Simulation summary

Formula  Symmetry  Functional  Absorption cross section per unit volume of a small sphere in water from 400 to 700 nm [μm²/μm³]  Absorption cross section per unit volume of a small sphere in water from 700 to 1350 nm [μm²/μm³]
La$_3$AlGe (lanthanum aluminum germanide)  Fmmm, No. 69  r²SCAN  15  4.6
Y$_6$AgSe$_5$ (yttrium silver selenide)  C2/m, No. 12  r²SCAN  36  6.7
PdPt2  I4/mmm  r²SCAN  12  2.1
Mg$_3$Co$_2$P$_2$ (magnesium cobalt phosphide)  Cmcm, No. 63  r²SCAN  20  5.2
Sr2MgZn3Si4  P-4m2  r²SCAN  10  7.3
Sc$_2$Ir$_5$SiB$_2$  P4/mbm, No. 127  r²SCAN  9.5  5.3
BaAu$_6$Sb$_4$ (barium gold antimonide)  P$\bar{6}$, No. 174  r²SCAN  15  4.7
Nb$_3$Se$_3$S  P6$_3$/m, No. 176  r²SCAN  14  4.4
Ca6RhAg5  Cmmm  r²SCAN  44  5.0
Y$_6$PdAu$_5$ intermetallic  Cmmm, No. 65  r²SCAN  32  5.7
Sc2RhPdAl4  Amm2  r²SCAN  19  5.8
Zr5AgSb3  P63/mcm  r²SCAN  16  5.4
Y8PtIn2  C2/m  r²SCAN  22  5.4
MgAg$_2$In$_2$ intermetallic  Pmmn, No. 59  r²SCAN  12  4.4
Y3Ag4Si4  Immm  r²SCAN  17  7.3
Ba2RhPdIn6  Immm  r²SCAN  18  3.8
Y3Mg3AuAl2  P-62m  r²SCAN  22  5.1
Gd$_3$RhAl$_3$Ge$_2$ (gadolinium rhodium aluminum germanide)  P$\bar{6}$2m, No. 189  r²SCAN  11  3.2
Y$_4$Mg$_3$In intermetallic  R$\bar{3}$m, No. 166  r²SCAN  17  5.9
Ba$_2$Pt$_4$AgGa$_3$ intermetallic  P$\bar{4}$m2, No. 115  r²SCAN  23  6.8
La$_6$Ge$_2$PTe$_3$  C2/m, No. 12  r²SCAN+rVV10  12  6.3
Pd$_2$RhSe$_4$ (palladium rhodium selenide)  P$\bar{1}$, No. 2  r²SCAN  17  5.3
RhCu$_5$Al$_6$ intermetallic  Cmmm, No. 65  r²SCAN  12  4.5
V$_2$NiRh intermetallic  P4/mmm, No. 123  r²SCAN  9.3  3.3
Ba2PdPt3  R-3m  r²SCAN  17  3.6
ZrPd$_8$Zn$_2$ intermetallic  C2/m, No. 12  r²SCAN  13  4.4
Ca$_2$Pt$_3$Ga$_4$Ge (calcium platinum gallium germanide)  P$\bar{4}$m2, No. 115  r²SCAN  23  4.3
NdMgGa intermetallic  P$\bar{6}$2m, No. 189  r²SCAN  16  3.6
LaZnBi$_2$ intermetallic  P4/nmm, No. 129  r²SCAN+rVV10  11  4.5
CaLaTe$_2$ (calcium lanthanum telluride)  P6$_3$/mmc, No. 194  r²SCAN+rVV10  6.8  8.6
La$_2$Mg$_4$PdAu intermetallic  Amm2, No. 38  r²SCAN  21  5.0
Y4TiCo5  P4/mmm  r²SCAN  13  6.5